Simulation summary

When the transition state for formation of Nb(SiH₃)F₄ and SiH₃F from NbF₅ and Si₂H₆ by homogeneous vapor-phase silylation (S = 0 pathway) is calculated with ωB97X-D3(BJ), the r_Nb–F (breaking bond) is 2.23 Å, the Mayer bond order (MBO) of the Nb–F bond being broken is 0.25, the length of the breaking Si–Si bond is 2.53 Å, the Si-Si Mayer bond order (breaking bond) is 0.52, the incipient Nb–Si bond distance is 2.61 Å and the MBO(Nb···Si) for the bond being formed is 0.74.
We ran r²SCAN+rVV10 on the reaction Ta(NMe2)5 → Ta(NMe2)4* + NMe2* (Ta(NMe2)5 = pentakis(dimethylamido)tantalum) on Mo (110), bare (simulation cell cross-section 1.12 nm²) (remark: this method missed its lab check on barriers; the saddle covers only part of the step) and found that its transition-state energy relative to the separated reactants is -1.21 eV.
When P in place of one Ti atom 0.2 Å below the Si/Ti-terminated Ti5Si3(0001) surface (P relaxes off the site) is calculated with rev-vdW-DF2 (remark: this method missed its lab check on pure metals), the substitutional incorporation energy (P source: gaseous PH₃ minus 3/2 H₂, Ti sink: crystalline Ti) is -0.69 eV and the solute segregation energy (zero at the corresponding site 5.1 Å deep, negative where this site is more stable) is -1.48 eV.
We ran HSE06 on H_i near the HfO₂/SiO₂/Si₀.₅Ge₀.₅(001) interface (Si₀.₅Ge₀.₅ strained to Si) (6.7 Å into the Si0.5Ge0.5 from interface 1, the upper (001) face of Si0.5Ge0.5 against SiO2, bonded to 1 Ge + 1 Si at charge +1, bonded to 1 Si at charge -1) (remark: one site in one model; this method missed its lab check) and found that its A_iso(29Si) of the atom with the highest spin population, q = 0 is -138.0 MHz.
We ran r2SCAN on a freestanding (001) thin film (t = 1.17 nm) of MoSi₂ in I4/mmm (9 atomic layers thick, terminated on each side by Si 1.29 Å above the next Mo plane before relaxation, ordered top-side Cl adsorption at 9.7×10¹⁴ atoms/cm²) and found that its adsorbate height h_Cl measured from the film's topmost atom is 2.04 Å and its d_min(Cl_ads–Si) is 2.04 Å.
We ran RPBE//rev-vdW-DF2 on atomic H adsorbed on Ru(0001) precovered with 3.9 CO per nm² (1.02 nm² cell) (remark: the same calculation in rev-vdW-DF2 missed its lab check on clean surfaces) and found that its energy of formation from H₂(g) is -0.40 eV and its shift in adsorption energy vs. the clean surface (positive if weaker) is 0.07 eV.
We ran DD-PBE0 on HSE06 geometries on the Al-Fe pair (Al_Si–Feᵢ) in Si (charge +1, spin 2, about Cs symmetry, nucleus: Si with 4 Si at 2.36 to 2.41 Å and 1 Fe at 2.73 Å, 2.73 Å from the atom with the most spin) and found that its Voronoi atomic spin population ρ is 0.038 electrons.
When the formation of TaF* and an adsorbed nitrogen atom from TaNF* on nitrogen-terminated ε-TaN(10-11) is calculated with harmonic transition-state theory on RPBE//rev-vdW-DF2 (remark: the saddle has no imaginary mode on a rigid slab), the 200 °C forward rate constant, log10(k/s⁻¹) is -1.2, the 300 °C forward rate constant, log10(k/s⁻¹) is 1.3, the 400 °C forward rate constant, log10(k/s⁻¹) is 3.0 and the common logarithm of the rate constant of the back reaction in s⁻¹ per site, at 300 °C and unit coverages is 8.4.
We ran r2SCAN on P on Al's site in CuAl2 in I4/mcm (remark: another form has nearly the same energy) and found that its defect relaxation volume (192-site supercell) is -1.2 Å^3 and its nearest defect atom–Al distance is 2.50 Å.
We ran r²SCAN-D4//ωB97X-D3(BJ) on the gas-phase dissociative electron attachment e⁻ + Htfac → CH3C(O)CHC(CF2)OH + F⁻ (parent molecule: trifluoroacetylacetone (enol)) (remark: not checked against measurements) and found that its thermochemical onset at 0 K is 1.42 eV.
When WCl5 adsorbed on a full inhibitor layer of acetylacetone (enol) (bound by Hacac + OH* → C5H7O2* + H2O; 3.6 per nm²), less one molecule per cell, on a-Al₂O₃ with an OH site density of 7.2 sites/nm² (at a gas pressure of 10 Pa, in a 1.11 nm² simulation cell) is calculated with transition-state theory on rev-vdW-DF2//r²SCAN+rVV10 (remark: not checked against measurements; one patch of a glass that a learned potential made; the slab has a lower form; with estimated vibrations), the log10 θeq of the intact molecule at 400 °C, neglecting reactions is -8.3.
When the electron-induced dipolar dissociation of gaseous MoCl₄Br into Cl⁻ and MoCl₃Br⁺ is calculated with PBE0-D3(BJ)//ωB97X-D3(BJ) (remark: not checked against measurements), the thermochemical onset at 0 K is 7.03 eV.
We ran r²SCAN+rVV10//rev-vdW-DF2 on the reaction Me-amd* → CH3NC(CH3)NCH2* + H* on Al/Co-terminated CoAl(110) (Me-amd: N,N'-dimethylacetamidinate) (remark: the same calculation in rev-vdW-DF2 missed its lab check; the energy of spin polarization is rev-vdW-DF2's; the program warned about an electronic state; the slab's lower magnetic state isn't used) and found that its ETS − EIS, with the adsorbed reactant as initial state is 0.33 eV.
We ran r2SCAN on B substituting for Si at the coincidence interface of Si-terminated NiSi2(111) with Ti-terminated TiN(111) (Si-site substitutional solute 0.6 Å off the interface plane, 1 solute per 0.88 nm², 7:12 surface-cell ratio, 10.9° in-plane rotation, TiN under -2.8% and -2.8% strain) (remark: not checked against measurements; an idealized interface, with no sites tried inside the TiN) and found that its solute binding energy relative to a substitutional site in bulk NiSi₂, negative if bound is -0.86 eV.
When an O atom (bonded to 3 In and 1 Ga; 2.78 Å from the defect) at interstitial H (charge -1; as H on metal; nearest metals In at 1.8 Å, In at 1.9 Å, Ga at 2.7 Å, Ga at 3.2 Å and In at 3.4 Å) in amorphous In-Ga-Zn oxide (In:Ga:Zn = 2:2:1) is calculated with HSE06 on r²SCAN geometries (remark: such values missed their lab check; a learned potential made the glass; usually not the lowest form at this charge), the ¹⁷O quadrupole coupling constant (C_Q) is 3.33 MHz.
We ran HSE06 on N on O's site in amorphous In2O3 (at an O site originally bonded to In at 2.10 Å, In at 2.18 Å, In at 2.21 Å, In at 2.22 Å, Fermi level at the conduction band minimum, against ½N2 and ½O2) (remark: a learned potential made the glass; not checked against measurements, and a related check on crystals missed; a single hole may be bound too weakly; one site in one model) and found that its energy required to form the defect in charge state 0 is 4.68 eV.
We ran r²SCAN+rVV10//rev-vdW-DF2 on the surface reaction TiCpCl3(ads) + AlH(CH₃)₂(ads) → TiCpCl2(ads) + AlH(CH₃)₂Cl(ads) on Al-terminated γ-TiAl(110) (remark: this method puts whole depositions too far uphill; the energy of spin polarization is rev-vdW-DF2's; a bond is so stretched that an adsorbate may be little more than its pieces; the slab's lower magnetic state isn't used) and found that its ΔE_rxn (species adsorbed separately) is -1.14 eV.
We ran DD-r²SCAN on the C-N pair (C_O–N_O) in β-Ga₂O₃ in C2/m (energetically preferred configuration in each charge state) (remark: not checked against measurements) and found that its relaxation volume in charge state +3 with the Fermi level at the valence band maximum is 9.4 Å^3, its relaxation volume at charge +3, Fermi level at the bottom of the conduction band is 31.0 Å^3, its linear strain dependence of the formation energy under in-plane biaxial tension on (001), defect charge +3, Fermi level pinned at the valence band edge is -43 meV/% and its strain sensitivity of the charged-state formation energy at the VBM, q = +3, uniaxial tensile stress along [100], signed per unit tensile strain is 68 meV/%.
We ran HSE06 on substitutional Sn on the Mo site in freestanding 2H-MoS₂ monolayer (remark: such sites, shapes and spins missed their lab check) and found that its Bader net charge on tin in charge state -1 is 1.68 e, its M_tot (spin only, q = -2) is 0.0 μB, its nearest-neighbour Sn–S distance in charge state -2 is 2.51 Å and its Bader net charge on tin in charge state -2 is 1.70 e.
When F at a subsurface interstitial site of the Al/Sc-terminated Al₃Sc(111) surface (weakest-bound of 4 F_ads per cell (4.6 nm⁻²) taken to its lowest-energy site with depth between 2.15 and 4.3 Å, the rest remaining F_ads) is calculated with rev-vdW-DF2, the max. host atom displacement (combined effect of all F in the cell) is 0.36 Å and the total strain energy of the substrate in the simulation cell, arising from all its F atoms is 1.45 eV.
We ran r²SCAN+rVV10 on the (10-10) 180° domain wall in wurtzite InN (IDB* running along the zigzag direction) (remark: this method missed its lab check; one structure has almost no gap) and found that its normal expansion at the domain wall, δ⊥ is 6 pm.
When gaseous ZrCp(NH2) (name: amido(cyclopentadienyl)zirconium) is calculated with ωB97X-D3(BJ), the minimum Zr–C distance between central atom and ligand is 2.428 Å, the longest Zr–C distance from the central atom to a ligand is 2.566 Å, the Zr–N interatomic distance is 2.071 Å and the Cp–Zr–N bond angle is 164 deg.
We ran r2SCAN on Ir in Fm-3m (fully relaxed (110)[001] shear deformation) and found that its small-strain shear modulus is 278 GPa.
We ran ωB97M-V//ωB97X-D3(BJ) on the gas-phase dissociative ionization e⁻ + InCl2(NEtMe) → InCl(NEtMe)⁺ (rearranged) + Cl + 2 e⁻ (remark: not checked against measurements) and found that its thermochemical onset at 0 K is 10.75 eV.